* tetragonal Ba3InO4F (space group I4/mcm, no. 140): DFT-r2SCAN volume 18.1 A^3/atom
* monoclinic VPtGe (space group P21/m, no. 11), +3% biaxial strain in the (100) plane: DFT-HSE06 volume 14.7 A^3/atom
* Sc3VO4Cl4 (space group Fmm2): MACE-MPA-0+D3(BJ) (machine-learned potential) minimum optical phonon frequency ω_min at the Γ point (imaginary modes negative) 76.97 cm^-1
* Ti2AlC (space group R-3m), -1.5% biaxial strain in the (11-20) plane: DFT-PBEsol volume 13.4 A^3/atom
* PdAl (space group P213), +0.75% shear strain between [110] and [001]: MACE-MPA-0 (machine-learned potential) (remark: without LO-TO splitting) highest-frequency Γ mode without LO–TO splitting 300 cm^-1
* tetragonal Nb2Fe (space group I4/mcm, no. 140): MACE-MPA-0 (machine-learned potential) (remark: without LO-TO splitting) highest-frequency Γ mode without LO–TO splitting 256 cm^-1
* hexagonal CaAuAl (space group P-62m, no. 189), on the lattice of CaCuAl: DFT-r2SCAN ρab (phonon-limited, 300 K) 18.43 μΩ cm, phonon-induced electrical resistivity in the c direction at room temperature 17.70 μΩ cm, electron-phonon coupling parameter 0.331, electron MFP at room temperature 9.147 nm
* trigonal MgPd3Ag2 (space group P-3m1, no. 164): MS0 formation energy per atom -0.31 eV per atom
* orthorhombic BaSrPt2Ge6 (space group Amm2, no. 38): DFT-HSE06 volume 21.0 A^3/atom
* orthorhombic Cs2Ag2HfS4 (space group C222, no. 21): DFT-r2SCAN volume 29.5 A^3/atom
* tetragonal NbRu3 (space group I4/mmm, no. 139): DFT-r2SCAN ρab (phonon-limited, 300 K) 18.45 μΩ cm, phonon-induced electrical resistivity in the c direction at room temperature 16.14 μΩ cm, electron-phonon coupling parameter 0.813, electron MFP at room temperature 3.719 nm
* V4Ni (space group C2/m), +3% biaxial strain in the (001) plane, other dimensions held: DFT (LDA) electronic DOS in a window of about ±0.2 eV centered on the Fermi energy 1.157 states/eV per atom
* hexagonal YSH (space group P63/mmc, no. 194): PET-OMat-S (machine-learned potential) minimum optical phonon frequency ω_min at the Γ point (imaginary modes negative) 120.1 cm^-1
* AgGaSe2O8 (space group C2/m): HSE12s volume 14.0 A^3/atom
* La2PtAl3 (space group R-3m): DFT-r2SCAN ρab (phonon-limited, 300 K) 33.70 μΩ cm, phonon-induced electrical resistivity in the c direction at room temperature 27.89 μΩ cm, electron-phonon coupling parameter 0.497, electron MFP at room temperature 5.740 nm
* Cs2SI3ClBr2 (space group Fmm2): DFT-PBEsol volume 35.8 A^3/atom
* orthorhombic LaGeN2F (space group Cmcm, no. 63), -2.4% uniaxial strain along [100], other dimensions held: DFT-HSE06 calculated minimum direct energy gap 2.635 eV, E_strained − E_unstrained 3.846 meV per atom, uniaxial stress (+ tensile, − compressive) -3.292 GPa
* monoclinic W4S7Se (space group Cm, no. 8): PET-MAD-S 1.6+D3(BJ) (machine-learned potential) formation energy per atom -0.96 eV per atom
* RhAlBr6 (space group C2): DD-RSH-CAM calculated band-gap energy 4.19 eV
* tetragonal Ag2LaPtGa (space group I4mm, no. 107): PET-MAD-S 1.6 (machine-learned potential) minimum optical phonon frequency ω_min at the Γ point (imaginary modes negative) 80.85 cm^-1
* trigonal SrSWO6 (space group P3, no. 143): DD-r2SCANH calculated band-gap energy 5.97 eV
* GaAl5Sb6 (space group Pmm2): DD-PBE0 calculated band-gap energy 1.35 eV
* orthorhombic InAlN2 (space group Pmc21, no. 26), -2.4% biaxial strain in the (010) plane: SevenNet-0 (machine-learned potential) volume 12.7 A^3/atom
* cubic AlAgCu4 (space group F-43m, no. 216): PET-OMAD-S (machine-learned potential) vL (polycrystal) 4.732 km/s, polycrystalline shear wave velocity 2.200 km/s, Debye temperature from elastic constants 313.6 K